| compound | space group | case | theory | remark | result |
|---|---|---|---|---|---|
| BN | F-43m | C dopant on a N site neighboring a H interstitial, charge -1, spin 1/2, about Cs symmetry, nucleus: N with 4 B at 1.55 to 1.57 Å, 2.54 Å from the atom with the most spin | HSE06 | this charge is never the stable one | isotropic ¹⁴N hyperfine coupling a 9.31 MHz; axial ¹⁴N hyperfine coupling b (A∥ = a + 2b) 0.60 MHz; quadrupole coupling eQVzz/h of ¹⁴N -0.14 MHz; field-gradient asymmetry η 0.44; net spin on the atom (in its Voronoi cell) 0.016 electrons; net s spin on the atom (in its PAW sphere) 0.003 electrons |
| wurtzite AlN | P63mc | Ca on Al's site next to Ge on Al's site, charge -1, spin 1/2, about C1 symmetry, nucleus: N with 3 Al at 1.86 to 1.87 Å and 1 Ge at 1.97 Å, 1.97 Å from the atom with the most spin | DD-PBE0 on HSE06 geometries | this charge is never the stable one | isotropic ¹⁴N hyperfine coupling a 69.8 MHz; axial ¹⁴N hyperfine coupling b (A∥ = a + 2b) 7.09 MHz; quadrupole coupling eQVzz/h of ¹⁴N 1.22 MHz; net spin on the atom (in its Voronoi cell) 0.154 electrons |